Calculated properties

[PBEsol] CN3Zr4 (P4/mmm), neutral V(Zr) (site 2 of 3), under +2.4% of biaxial strain in the (001) plane, 32-atom cell: mean outward shift of the defect site's first shell of neighbours = 0.096 Å, largest shift of a host atom = 0.111 Å
[PW91] (0 1 0)-oriented GePdPtSi surface (Pmc21), 18.3 Å film: density of states within about 0.2 eV of the Fermi level = 0.336 states/eV per atom
[LDA] PdPtS2 (I4122): volume = 17.9 Å³ per atom
[PBEsol] (0 0 1)-oriented C54 titanium digermanide surface (Fddd), 10.9 Å film: surface energy = 1.76 J/m²
[PBE] Al4As2PSb (P3m1): hole mass (harmonic mean over directions) = 0.271 m_e, shear modulus (Hill average) = 36.42 GPa, Young's modulus (Hill average) = 91.88 GPa, elastic constant C11 = 117.2 GPa, elastic constant C12 = 41.86 GPa
[RPBE] (1 1 1)-oriented vacancy-ordered double perovskite cesium hexabromostannate surface, 12.5 Å film: electron affinity = 4.40 eV
[r2SCAN+D3(BJ)] Sb4SeTe5 (P2/m), sheet, 2 layers: electron affinity = 4.32 eV
[r2SCAN] CMoN2Nb3 (I4mm): lattice constant a = 4.397 Å, lattice constant c = 8.604 Å, density = 8.280 g/cm³, mean distance to the nearest neighbour = 2.139 Å, shortest distance between two atoms = 2.138 Å
[PBE] Co2Fe2NiPt (P4/mmm): lowest optical phonon at the zone centre (negative if imaginary) = 99.65 cm⁻¹
[PBE+D3] (0 0 1)-oriented orthorhombic barium iodide surface, 21.1 Å film: ionization energy = 5.29 eV
[SevenNet-l3i5 (machine-learned potential)] B2 ruthenium aluminide (Pm-3m), Si(Al), 1 in 16: substitution energy = -0.42 eV
[PBE] (1 0 0)-oriented 2H AlCu3 martensite surface, 6.4 Å film: mean distance to the nearest neighbour = 2.597 Å, distance between the film's outermost nuclei = 4.363 Å, shortest distance between two atoms = 2.579 Å
[PBE] nickel(II) oxide, (001) slab, about 8 Å thick, with Mg for the outermost Ni: density of states within about 0.2 eV of the Fermi level = 0.130 states/eV per atom, spin polarisation near the Fermi level = 1.17 %, largest spin moment on one atom = 1.522 μB
[PBE] (0 0 1)-oriented CoSiTi surface (Pnma), 6.9 Å film: density of states within about 0.2 eV of the Fermi level = 1.161 states/eV per atom
[r2SCAN] GeNiPtSi (Pmc21): formation energy = -0.47 eV per atom
[PBE] (1 0 0)-oriented CrGeTe2 surface (Pnnm), 6.8 Å film: magnetic moment = 1.00 μB per atom
[PET-OMAD-S (machine-learned potential)] GeSi (C2/m), neutral Si(Ge), under -1% of biaxial strain in the (11-20) plane ({110} on the underlying cubic axes), 36-atom cell, Si-rich: formation energy = 0.00 eV
[PBE+D3(BJ)] HfSnSe4 (C2/m), sheet, 1 layer: electron affinity = 5.16 eV
[HSE06] (0 1 0)-oriented GeN4Si2 surface (P21/m), 7.4 Å film: electron affinity = 4.46 eV
[r2SCAN+rVV10] MoSe6Te2W3 (P3m1): calculated widest gap near the Fermi level = 0.308 eV, calculated gap between filled and empty levels = 0.308 eV
[rVV10] CuO4Sn3 (P4mm), In(Cu), 1 in 4: substitution energy = -1.22 eV
[PBEsol] ZnCd3O4 (Pm-3m): density of states within about 0.4 eV of the Fermi level = 0.221 states/eV per atom, shear modulus (Hill average) = 51.11 GPa, Young's modulus (Hill average) = 137.9 GPa, Poisson's ratio (Hill average) = 0.349, longitudinal speed of sound in a polycrystal = 5.279 km/s, transverse speed of sound in a polycrystal = 2.541 km/s
[LDA] (0 1 0)-oriented copper dialuminide surface (Cmmm), 11.6 Å film: calculated band gap = 0.00 eV; vs lab value: bulk CuAl2 (CuAl2 type, I4/mcm): band gap 0 eV (a metal, no gap)
[r2SCAN] (1 0 0)-oriented Ge2IrPt surface (Pmn21), 3.7 Å film: density of states within about 0.4 eV of the Fermi level = 0.628 states/eV per atom